Computed values

Na3BN2 in P21/c (+0.8% isotropic strain within the (100) plane) was studied in PET-OMat-S (machine-learned potential), where its energy relative to the unstrained cell equals 0.462 meV/atom and its mean in-plane stress, positive in tension equals 0.637 GPa.